Calculated properties

## orthorhombic Na₂NiVF₇ [Imma], neutral Vac_Na center (site 1 of 2), 44-atom supercell
r2SCAN meta-GGA results
remark: not the ground state
net spin moment of the cell: 15 μB
largest spin moment on one atom: 1.750 μB

## MgRuIrSn [F-43m], (110) surface, 8.9 Å film
r2SCAN meta-GGA results
density of states within about 0.2 eV of the Fermi level: 0.587 states/eV per atom

## Ba2HgIn [Immm]
SCAN+rVV10 results
density of states within about 0.4 eV of the Fermi level: 0.691 states/eV per atom

## orthorhombic CaAuInGa (1 1 0) [Cmc2₁], t_film = 8.3 Å
r2SCAN meta-GGA results
surface energy: 0.93 J/m2

## Ni₅AlSe₂, neutral Se_Ni center (10-fold site) in a sheet, 32-atom supercell
SCAN+rVV10 results
density of states within about 0.4 eV of the Fermi level: 0.538 states/eV per atom

## cubic IrNiCuAl (1 1 0) [F4̄3m], t_film = 4.1 Å
HSE06 hybrid DFT results
work function: 4.78 eV

## WCrB [Immm], neutral W vacancy, 30-atom cell
HSE06 hybrid DFT results
density of states within about 0.4 eV of the Fermi level: 0.364 states/eV per atom

## orthorhombic Sc₂Ti₆As₃P [Amm2]
PET-OMAD-S (machine-learned potential) results
transverse speed of sound in a polycrystal: 3.496 km/s
elastic Debye temperature: 458.9 K

## OII-hafnium oxide, Ag_Hf center, dopant: Ag, 12.5%
DFT-LDA results
calculated widest gap near the Fermi level: 2.976 eV
calculated gap between filled and empty levels: 0.047 eV
experiment: undoped HfO2 (monoclinic, P21/c): band gap 5.7 eV

## orthorhombic V₃C [Cmcm], O_C center, sublattice concentration 1/6
r2SCAN meta-GGA results
density of states within about 0.4 eV of the Fermi level: 0.531 states/eV per atom

## orthorhombic BaHg₂ [Imma]
r2SCAN+SOC results
density of states within about 0.4 eV of the Fermi level: 0.670 states/eV per atom

## tetragonal FeRhPd [P4/nmm]
PBEsol+DMFT results
calculated band gap: 0.00 eV

## Pd₈Te, (110)-oriented film, thickness: approx. 12 Å
vdW-DF2 results
density of states within about 0.2 eV of the Fermi level: 1.069 states/eV per atom

## monoclinic Ti₈C₂N [C2/m]
LDA (VWN) results
calculated band gap: 0.00 eV

## rhombohedral CaBi₂ZrO₆ [R3], neutral V_Bi center (site 1 of 2), 30-atom supercell
DFT (PBEsol) results
calculated gap between filled and empty levels: 0.054 eV

## triclinic Ba₄Sn₃SiGe₄ [P1]
PET-OMat-S (machine-learned potential) results
bulk modulus: 37 GPa

## monoclinic CaCoF₅ [C2/c]
HSE06 hybrid DFT results
remark: not the ground state
calculated widest gap near the Fermi level: 4.012 eV
calculated gap between filled and empty levels: 4.012 eV
largest spin moment on one atom: 3.322 μB

## ScInS2 [P63/mmc], Sb substituting for S, 1 in 16
r2SCAN meta-GGA results
remark: doubtful: the cells may differ in a second way, such as a distortion that only some of them made, so their differences needn't come from the stated change
substitution energy: 2.80 eV

## monoclinic hafnium tritelluride (HfTe₃) [P2₁/m], Na_Hf center, sublattice concentration 1/8
optB88-vdW results
density of states within about 0.4 eV of the Fermi level: 0.378 states/eV per atom

## triclinic In₆HgTe₄ (1 1 0) [P1̄], t_film = 8.1 Å
DFT (PBEsol) results
ionization energy: 4.59 eV

## trigonal Ba₃ZrFe₂O₉ [P3̄m1], K_Ba center (site 2 of 2), sublattice concentration 1/9
MS1 results
net spin moment of the cell: 23 μB

## triclinic YRuAl₁₁ [P1̄], neutral V_Al center (next to 12 Al, 1 Ru and 1 Y), relative to the pure elements, supercell of 26 atoms
r2SCAN meta-GGA results
defect formation energy: 0.85 eV

## tetragonal Ti₃MnRh₂ [P4/mmm], W_Ti center (14-fold site), sublattice concentration 1/12
r2SCAN meta-GGA results
density of states within about 0.4 eV of the Fermi level: 0.823 states/eV per atom

## triclinic LaAg₉Zn₃ [P1̄], Mg_Ag center (10-fold site), sublattice concentration 1/18
DFT (PBEsol) results
density of states within about 0.4 eV of the Fermi level: 0.412 states/eV per atom

## Sc3GaAl2N6 [Pm], neutral Sc-on-Al antisite (site 2 of 2), 24-atom cell
r2SCAN meta-GGA results
mean outward shift of the defect site's first shell of neighbours: 0.074 Å
largest shift of a host atom: 0.084 Å

## tetragonal NaAg₂Cl₃ (1 0 0) [I4/mmm], t_film = 3.9 Å
r2SCAN meta-GGA results
electron affinity: 3.38 eV

## orthorhombic SrScCuSSe₂ (1 1 0) [Cmcm], t_film = 7.5 Å
r2SCAN meta-GGA results
ionization energy: 4.87 eV

## orthorhombic HfCrCo [Amm2], neutral V_Hf center (next to 5 Co, 7 Cr and 4 Hf), relative to the pure elements, supercell of 36 atoms
optB88-vdW results
remark: doubtful: it includes the strain energy of another functional's geometry
defect formation energy: 3.05 eV

## monoclinic InGaAl₄As₆ [Pm], B_Al center (site 2 of 4), sublattice concentration 1/16
HSE06 hybrid DFT results
remark: doubtful: it includes the strain energy of another functional's geometry
substitution energy: 2.27 eV

## trigonal HfPt₃Se₈ [P3̄m1]
SOGGA results
density of states within about 0.4 eV of the Fermi level: 0.214 states/eV per atom

## trigonal V₂Fe (101̄0) [P3̄m1], t_film = 14.0 Å
BEEF-vdW results
remark: doubtful: it includes the strain energy of another functional's geometry
surface energy: 3.09 J/m2

## La2SnSe5 [Pbam], (100) surface, 8.1 Å film
r2SCAN meta-GGA results
mean distance to the nearest neighbour: 2.812 Å
distance between the film's outermost nuclei: 7.151 Å
shortest distance between two atoms: 2.603 Å